{"formula": "diamond-cubic Ge", "sg": "Fd-3m", "case": "hydrogen interstitial neighboring bismuth on a lattice site, at the measured lattice, charge 0, C3v symmetry, local vibrational mode: the highest of 2, mainly a stretch of Ge-H", "xc": "RPBE", "remark": "the cell may be too small", "vibrational wavenumber in the harmonic approximation using a cell with 64 sites and a single k point [cm-1]": 1713}